Simulation summary

## Al7BN8 [Cm, no. 8], substitutional As on the N site, an ordered alloy, on the 2a site with 1 B + 3 Al neighbours at a mean 1.83 Å
DFT-HSE06 results
remark: this charge state isn't settled
distance from the As atom to its nearest neighbour, N (charge +6): 1.84 Å
displacement of the As atom from the lattice site (charge +6): 1.65 Å
distance from the As atom to its nearest neighbour, N (charge +2): 2.00 Å
displacement of the As atom from the lattice site (charge +2): 0.24 Å
distance from the As atom to its nearest neighbour, B (charge 0): 2.00 Å
displacement of the As atom from the lattice site (charge 0): 0.05 Å